Compound & Space group & Case & Method & DOS within ~0.4 eV of E$_F$ [states/eV per atom] \\
\hline
Zr2AuZn & P4/mmm & neutral Au-on-Zn antisite, 32-atom cell & r2SCAN & 0.944 \\
Hf$_4$SbAs$_2$P & P$\bar{6}$m2, No. 187 & Ga on the Sb site, substitution level 1/4 & r²SCAN+D3(BJ)+SOC & 0.336 \\